Simulation summary

TaMoW₂ [#10] | DFT-r2SCAN | density of states within about 0.2 eV of the Fermi level: 0.355 states/eV per atom | mean Fermi velocity: 7.687 10⁵ m/s | Drude plasma energy (mean over directions): 6.589 eV | resistivity times mean free path, ρλ (mean over directions): 10.31 10⁻¹⁶ Ω m²
LaHg₃Al [#107], lattice parameters set to LaZn₃Al values | DFT (LDA) | density of states within about 0.2 eV of the Fermi level: 0.350 states/eV per atom
Sn₃InO [#221], -2% equibiaxial strain in (001) | DFT-HSE06 | density of states within about 0.2 eV of the Fermi level: 0.400 states/eV per atom | mean in-plane stress, positive in tension: -2.594 GPa
ZrAuZn₄ [#191] | rMS-RPBEl | density of states within about 0.2 eV of the Fermi level: 0.396 states/eV per atom
Ba2N2H [C2/c], -1% biaxial strain in the (001) plane | DFT-PBEsol | density of states within about 0.2 eV of the Fermi level: 0.395 states/eV per atom | energy relative to the unstrained cell: 0.612 meV/atom | mean in-plane stress, positive in tension: -0.586 GPa
Hf₄AuC₂S [#187] | DFT-r2SCAN | density of states within about 0.2 eV of the Fermi level: 0.517 states/eV per atom
ZrTiAu [#107] | r²SCAN+SOC | density of states within about 0.2 eV of the Fermi level: 0.471 states/eV per atom | mean Fermi velocity: 3.600 10⁵ m/s
Nb₂AlSiGe [#44] | DFT-HSE06 | density of states within about 0.2 eV of the Fermi level: 0.335 states/eV per atom | shear modulus (Hill average): 92.16 GPa | Young's modulus (Hill average): 231.7 GPa | Poisson's ratio (Hill average): 0.257 | longitudinal speed of sound in a polycrystal: 6.550 km/s | transverse speed of sound in a polycrystal: 3.745 km/s
Sr₄Ga₂Al [#166] | DFT-PBEsol | density of states within about 0.2 eV of the Fermi level: 0.836 states/eV per atom | shear modulus (Hill average): 16.45 GPa | Young's modulus (Hill average): 40.53 GPa | elastic constant C11: 49.03 GPa | elastic constant C12: 20.75 GPa | elastic constant C13: 9.83 GPa
Lu3SnC [Pm-3m] | PBEsol+SOC | density of states within about 0.2 eV of the Fermi level: 0.407 states/eV per atom
4H-Ag [P63/mmc], -1.2% uniaxial strain along [11-20] | DFT-HSE06 | density of states within about 0.2 eV of the Fermi level: 0.240 states/eV per atom | mean Fermi velocity: 14.85 10⁵ m/s | uniaxial stress, positive in tension: -0.839 GPa
HfZrMoRh [#99] | optB88-vdW | density of states within about 0.2 eV of the Fermi level: 0.851 states/eV per atom | mean Fermi velocity: 3.264 10⁵ m/s
Ti₂PdAl₃ [#166] | WC | density of states within about 0.2 eV of the Fermi level: 0.868 states/eV per atom | spin polarisation near the Fermi level: -7.55 % | largest spin moment on one atom: 0.467 μB
ZrPtIn₅ [#123] | WC | density of states within about 0.2 eV of the Fermi level: 0.464 states/eV per atom
BaCu2As2 [P4/nmm], +1.2% shear strain between [001] and [100] | r²SCAN+SOC | density of states within about 0.2 eV of the Fermi level: 0.390 states/eV per atom | energy relative to the unstrained cell: 0.543 meV/atom | shear stress: 0.719 GPa
SrHg3Ga [I4mm], +1.5% uniaxial strain along [100] | SG4 | density of states within about 0.2 eV of the Fermi level: 0.422 states/eV per atom | energy relative to the unstrained cell: 0.724 meV/atom | uniaxial stress, positive in tension: 0.719 GPa
ordered Sn₀.₅Ge₀.₅ [#53], ε_[010] = +2%, uniaxial | DFT-PBEsol | density of states within about 0.2 eV of the Fermi level: 0.116 states/eV per atom | energy relative to the unstrained cell: 2.622 meV/atom | uniaxial stress, positive in tension: 1.503 GPa
Ta₄C₃Si [#25], lattice parameters set to Mo₄C₃Si values | optB88-vdW | density of states within about 0.2 eV of the Fermi level: 0.646 states/eV per atom
BaInGa3 [I-4m2] | DFT-r2SCAN | density of states within about 0.2 eV of the Fermi level: 0.215 states/eV per atom
Nb₃SeS₅ [#146] | r²SCAN+D3(BJ) | density of states within about 0.2 eV of the Fermi level: 0.603 states/eV per atom
LaIr3Ni2 [P6/mmm] | DFT-PBEsol | density of states within about 0.2 eV of the Fermi level: 0.861 states/eV per atom | shear modulus (Hill average): 93.80 GPa | Young's modulus (Hill average): 246.5 GPa | elastic constant C11: 338.2 GPa | elastic constant C12: 179.2 GPa | elastic constant C13: 146.2 GPa
LaZrCu₂Sb₂ [#164], lattice parameters set to LaZrPd₂Sb₂ values | DFT-PBEsol | density of states within about 0.2 eV of the Fermi level: 0.502 states/eV per atom | Drude plasma energy (mean over directions): 3.365 eV | Drude plasma energy (in the basal plane): 3.012 eV | Drude plasma energy (along c): 3.979 eV | resistivity times mean free path, ρλ (mean over directions): 20.89 10⁻¹⁶ Ω m² | resistivity times mean free path, ρλ (in the basal plane): 28.76 10⁻¹⁶ Ω m²
MgCd₂Sn [#123], lattice parameters set to MgAg₂Sn values | rev-vdW-DF2 | density of states within about 0.2 eV of the Fermi level: 0.343 states/eV per atom | mean Fermi velocity: 12.54 10⁵ m/s
SrAg₅ [#216], 2 GPa | DFT-PBEsol (remark: doubtful) | density of states within about 0.2 eV of the Fermi level: 0.511 states/eV per atom